Simulation summary

vacancy of W in free-standing monolayer WS2 (2H) under 2% biaxial compression / rev-vdW-DF2 (remark: a further charge may be stable) / preferred charge state when the Fermi level lies at the middle of the band gap: 0.00 e
single V atom substituted for Mo in free-standing monolayer 2H-MoS2 / r2SCAN+rVV10 / preferred charge state when the Fermi level lies at the middle of the band gap: -1 e
Ta_W–H_ad defect pair in a free-standing trigonal-prismatic (2H) WSe2 monolayer / HSE06 hybrid DFT (remark: a charge is only barely stable) / preferred charge state when the Fermi level lies at the middle of the band gap: 0.00 e / stable charge state, max.: 0.00 e / stable charge state, min.: -1 e
intralayer Fe interstitial in free-standing monolayer 2H-MoSe2 / dielectric-dependent range-separated hybrid r2SCAN / preferred charge state when the Fermi level lies at the middle of the band gap: 1 e / stable charge state, max.: 1 e / stable charge state, min.: -1 e